Computed values

## ScAg3Al2 (space group P63/mmc)
mBEEF results
N(E) within ~0.4 eV of E_F: 0.362 states/eV per atom

## Sc4Pt2PdCu (space group R-3m), Ag substituting for Pt, 1 in 8
HSE06 hybrid DFT results
N(E) within ~0.4 eV of E_F: 0.471 states/eV per atom

## Co2Ir2TiZn2Zr (space group P-4m2), neutral missing iridium atom (v_Ir), 32-atom cell
DFT (PBEsol) results
N(E) within ~0.4 eV of E_F: 0.445 states/eV per atom

## Hf3Ni7 (space group P-1)
OFR2 results
N(E) within ~0.4 eV of E_F: 0.674 states/eV per atom

## Ag2Sr2Y (space group P4/mbm), cadmium-on-silver substitution (Cd_Ag), 1 in 12
optPBE-vdW results
N(E) within ~0.4 eV of E_F: 0.950 states/eV per atom

## IrO4Ti (space group Pmn2_1), neutral missing iridium atom (v_Ir), 48-atom cell
HISS results
remark: doubtful: the average over energy may be far from the value at the Fermi level itself, and can even change the other way
N(E) within ~0.4 eV of E_F: 0.142 states/eV per atom

## Ir5AuZn6 (space group Immm), neutral Ir vacancy (site 1 of 3), 24-atom cell
r2SCAN meta-GGA results
N(E) within ~0.4 eV of E_F: 0.488 states/eV per atom

## C3Ge3Si4Sn2 (space group P1), neutral missing carbon atom (v_C) (next to 3 Si), 24-atom cell
HSEsol results
N(E) within ~0.4 eV of E_F: 0.147 states/eV per atom

## AgAl6Cu3 (space group P3m1), tin-on-aluminum substitution (Sn_Al) (site 4 of 6), 1 in 24
r2SCAN+SOC results
N(E) within ~0.4 eV of E_F: 0.254 states/eV per atom

## CsCl-type RhIn (space group Pm-3m), Ni substituting for Rh, 25% Ni
mTASK results
N(E) within ~0.4 eV of E_F: 0.515 states/eV per atom

## Al2HfPd4Ti (space group P-6m2), silicon-on-aluminum substitution (Si_Al), 1 in 8
r2SCAN meta-GGA results
N(E) within ~0.4 eV of E_F: 0.525 states/eV per atom

## S3Sc6Se2 (space group C2/m), chlorine-on-sulfur substitution (Cl_S) (site 2 of 2), 1 in 9
optB88-vdW results
N(E) within ~0.4 eV of E_F: 0.613 states/eV per atom

## BiCo2O6 (space group P-31m)
r2SCAN+rVV10 results
N(E) within ~0.4 eV of E_F: 0.504 states/eV per atom
spin polarization near E_F: -56.01 %
largest on-site spin moment: 0.401 μ_B

## BiNi2Y5 (space group Fmmm), neutral nickel on the yttrium site (Ni_Y) (14-fold site), 32-atom cell
vdW-DF2 results
N(E) within ~0.4 eV of E_F: 1.000 states/eV per atom

## C3Cr2N3Ti4 (space group P3m1)
r2SCAN meta-GGA results
N(E) within ~0.4 eV of E_F: 0.267 states/eV per atom
spin polarization near E_F: 11.07 %
largest on-site spin moment: 2.591 μ_B

## CoInNiSb (space group Pmma)
HSE06 hybrid DFT results
N(E) within ~0.4 eV of E_F: 0.334 states/eV per atom
spin polarization near E_F: 0.52 %
largest on-site spin moment: 1.598 μ_B

## AlRu6Ti5 (space group Immm), neutral titanium on the ruthenium site (Ti_Ru) (next to 2 Al and 6 Ti), 24-atom cell
r2SCAN+SOC results
N(E) within ~0.4 eV of E_F: 0.484 states/eV per atom

## S4Se4SnW3 (space group Pm), arsenic-on-sulfur substitution (As_S) (site 1 of 4), 1 in 8
DFT-LDA results
N(E) within ~0.4 eV of E_F: 0.365 states/eV per atom

## NbCoAl5 (space group P4/mmm)
r2SCAN+rVV10 results
N(E) within ~0.4 eV of E_F: 0.443 states/eV per atom

## Bi2Te3-type In2Te3
MS1 results
N(E) within ~0.4 eV of E_F: 0.336 states/eV per atom

## Ba3Bi2FeO9 (space group P-3m1), neutral oxygen self-interstitial (O_i), 30-atom cell
MS0 results
N(E) within ~0.4 eV of E_F: 0.092 states/eV per atom
spin polarization near E_F: -1.35 %
total spin magnetic moment of the cell: 8.697 μ_B
largest on-site spin moment: 3.879 μ_B

## PdPtRhSn (space group Pmmm)
r2SCAN meta-GGA results
N(E) within ~0.4 eV of E_F: 0.747 states/eV per atom

## TiV3 (space group Fm-3m), hafnium-on-titanium substitution (Hf_Ti), 1 in 8
AM05 results
N(E) within ~0.4 eV of E_F: 1.804 states/eV per atom

## S4V3 (space group P6_3/m), bromine-on-sulfur substitution (Br_S) (4-fold site), 1 in 16
DFT (PBEsol) results
N(E) within ~0.4 eV of E_F: 0.549 states/eV per atom

## Ba4Ca2Sr (space group R-3m)
r2SCAN meta-GGA results
N(E) within ~0.4 eV of E_F: 1.338 states/eV per atom

## Cu2SnTe3 (space group Cm), zinc-on-copper substitution (Zn_Cu), 1 in 10
HSE12s results
N(E) within ~0.4 eV of E_F: 0.262 states/eV per atom

## BiTeY2 (space group R-3m)
HSE06 hybrid DFT results
N(E) within ~0.4 eV of E_F: 0.371 states/eV per atom

## CrIr2Rh (space group I-4m2), neutral chromium on the rhodium site (Cr_Rh), 32-atom cell
r2SCAN meta-GGA results
N(E) within ~0.4 eV of E_F: 0.926 states/eV per atom
spin polarization near E_F: 17.19 %
largest on-site spin moment: 2.374 μ_B

## GaMoNbTi (space group P4mm)
TASK results
N(E) within ~0.4 eV of E_F: 0.422 states/eV per atom

## kotulskite (PdTe), ruthenium-on-palladium substitution (Ru_Pd), 1 in 16
MS-PBEl results
N(E) within ~0.4 eV of E_F: 0.542 states/eV per atom

## CdIrAlSn (space group Cmc21)
r2SCAN meta-GGA results
N(E) within ~0.4 eV of E_F: 0.315 states/eV per atom
ΔE_mix vs. Cmcm CdIrSn2 and Cmcm CdIrAl2: -1.411 meV/atom

## MnTiW2 (space group P4/nmm), molybdenum-on-manganese substitution (Mo_Mn), 25% Mo
HSE06 hybrid DFT results
N(E) within ~0.4 eV of E_F: 0.477 states/eV per atom